Calculated properties

## vacant O site near the interface of SiO₂ on 4H-SiC (0001) and (000-1), 0.9 Å into a-SiO₂ from interface 1 (a-SiO₂ on Si-face (0001) 4H-SiC)
DFT-r2SCAN results
remark: one site in one model; shallow levels aren't counted
equilibrium defect charge for any Fermi-level position in the band gap of 4H-SiC: 0.00 e